Computed values

[r²SCAN+rVV10 with HSE06 band edges] tetragonal InGaAs2(112) [zincblende (110)] deposited on tetragonal InGaP2(100) [zincblende (110)], fit 3 (remark: not checked against measurements): VBO (InGaAs2 relative to InGaP2) = 0.52 eV, CBO (InGaAs2 relative to InGaP2) = -0.70 eV
[r²SCAN with HSE06's opening] a-SiO2/largely crystalline HfO2 with a layer of (Tc,Y)O_x, Tc:Y = 50:50, at 3.6×10¹⁴ cations/cm² (remark: a learned potential made the glass; this method failed its lab check): calculated bandgap (slab calculation) = 2.146 eV
[r²SCAN+rVV10] trirutile ZnSb2O6(101) covered by cubic BAs(110): work of interfacial separation = 1.99 J/m2, shortest nearest-neighbor distance across the interface = 1.39 angstrom, interface dipole = -0.84 eV
[dielectric-dependent PBE0] a-Ti0.9Ta0.1O2.05/3C-SiC interface (remark: a learned potential made the glass; this method failed its lab check): calculated band gap of the dielectric = 4.653 eV
[r²SCAN+rVV10] orthorhombic Cs2S3(010) covered by tetragonal PtS(101): work of interfacial separation = 0.63 J/m2, shortest nearest-neighbor distance across the interface = 2.36 angstrom, interface dipole = 2.89 eV
[r²SCAN+rVV10 with HSE06 band edges] tetragonal BaWO4(001) deposited on cubic AlP(110): VBO (BaWO4 relative to AlP) = -3.64 eV, CBO (BaWO4 relative to AlP) = 0.31 eV
[r²SCAN+rVV10 with HSE06 band edges] orthorhombic Ba2ZnSb2(010) deposited on tetragonal CsAuCl3(112): VBO (Ba2ZnSb2 relative to CsAuCl3) = 0.53 eV, CBO (Ba2ZnSb2 relative to CsAuCl3) = 0.31 eV
[r²SCAN+rVV10] bcc Ta(100) covered by cubic TaN(100): work of interfacial separation = 3.06 J/m2, shortest nearest-neighbor distance across the interface = 2.19 angstrom, work function difference (TaN minus Ta) = -0.79 eV